Computed values

* ZrSnNa₂Se₂S₂ (space group P2/m, no. 10): AM05 mixing energy relative to Na₂SnZrSe₄ and Na₂SnZrS₄ in the P2/m structure 12.95 meV per atom